{"compound": "Al4Ga4Se5Te3", "space_group": "#156", "system": "phosphorus replacing tellurium (P_Te) (site 1 of 3), 1 in 9", "method": "r2SCAN+D3(BJ)", "substitution energy E_sub [eV]": 1.00}